We ran r²SCAN with spin–orbit coupling on skutterudite IrSb3 (remark: The undoped crystal's own electrons and holes change the coefficient by 10 μV/K or more up to 10¹⁸ per cm³ at 600 K and up to 10¹⁸ at 900 K, and the second set's often at heavier doping and lower temperature too. Those values hang on the gap, and on giving electrons and holes the same relaxation time. HSE06 gives these bands a gap of 0.70 eV) and found that its undoped Seebeck coefficient (300 K) is 248 μV/K, its undoped Seebeck coefficient (600 K) is 149 μV/K and its undoped Seebeck coefficient (900 K) is 126 μV/K.

When mobile holes (h⁺) in double perovskite Ca3WO6 is calculated with r²SCAN with spin–orbit coupling (remark: The holes are so heavy that they may hop rather than move in bands, which the calculation assumes), the Seebeck coefficient at 300 K (doping 1e+18 per cm³) is 780 μV/K, the Seebeck coefficient at 300 K (doping 1e+19 per cm³) is 581 μV/K, the Seebeck coefficient at 300 K (doping 1e+20 per cm³) is 384 μV/K and the Seebeck coefficient at 300 K (doping 1e+21 per cm³) is 191 μV/K.

When ThNi2H2 (P6/mmm) is calculated with PBEsol with spin–orbit coupling, the electron phonon coupling lambda is 0.46, the three lowest branches share of lambda is 46 %, the superconducting temperature is 0.70 K, the superconducting temperature anisotropic is 0.81 K, the superconducting temperature by McMillan's formula is 0.97 K and the superconducting temperature by Allen and Dynes formula is 0.99 K.

When hexagonal LuRe2 (P6_3/mmc) is calculated with DFT-r2SCAN, the highest phonon frequency is 233 cm-1, the mean phonon frequency is 130 cm-1, the Debye temperature of the mean phonon frequency is 250 K, the widest phonon gap is 0 cm-1, the zero point energy is 24.2 meV/atom and the isochoric specific heat at 298 K is 0.132 J/(g K).

When 3R-WS2 (R3m) is calculated with r²SCAN+rVV10, the non-polar reference's energy above the crystal is 312 meV/atom.

When electrons in the conduction band of rutile SnO2 (P4_2/mnm) is calculated with HSE06 with spin–orbit coupling, the Seebeck coefficient at 300 K (doping 1e+18 per cm³) is -306 μV/K, the Seebeck coefficient at 300 K (doping 1e+19 per cm³) is -130 μV/K and the Seebeck coefficient at 300 K (doping 1e+20 per cm³) is -34 μV/K.

We ran HSE06 with spin–orbit coupling on electrons in Mg3Nb6O11 (P-3m1) and found that its Seebeck coefficient at 600 K (doping 1e+18 per cm³) is -701 μV/K, its Seebeck coefficient at 600 K (doping 1e+19 per cm³) is -503 μV/K, its Seebeck coefficient at 600 K (doping 1e+20 per cm³) is -306 μV/K and its Seebeck coefficient at 600 K (doping 1e+21 per cm³) is -118 μV/K.

When orthorhombic Cu2CdSiSe4 (Pmn2_1) (at 300 K) is calculated with DFT-r2SCAN, the frequency below which heat is carried in 100 nm grains (50%) is 34 cm-1 and the frequency below which heat is carried in 100 nm grains (90%) is 76 cm-1.

We ran HSE06 with spin–orbit coupling on electrons in the conduction band of monoclinic SrSnS2 (P2_1/c) and found that its highest power factor over relaxation time (300 K) is 11 ×10¹⁰ W/(m K² s), its highest power factor over relaxation time (600 K) is 28 ×10¹⁰ W/(m K² s) and its highest power factor over relaxation time (900 K) is 47 ×10¹⁰ W/(m K² s).

We ran r²SCAN+U+rVV10 and HSE06 on elpasolite Cs2NaFeCl6 and found that its electronic permittivity is 3.02, its ionic permittivity is 3.77, its refractive index is 1.74, its birefringence is 0.000, its reflectance below the gap is 0.073 and its electronic polarisability is 26.0 Å³ per formula unit.

We ran DFT-r2SCAN on orthorhombic BaLa2O4 (Cmcm) and found that its electronic permittivity is 4.11, its ionic permittivity is 23.7, its refractive index is 2.03, its birefringence is 0.080, its reflectance below the gap is 0.115 and its electronic polarisability is 15.6 Å³ per formula unit.

We ran DFT-HSE06 on tetragonal Sr2MgWO6 and found that its electronic permittivity is 3.87, its refractive index is 1.97, its birefringence is 0.010, its reflectance below the gap is 0.106 and its electronic polarisability is 14.4 Å³ per formula unit.